{"compound": "Mn5As4 (manganese arsenide)", "space_group": "I4/m, no. 87", "method": "DFT-r2SCAN", "resistivity times mean free path along worst axis [×10⁻¹⁶ Ω m²]": 48.8}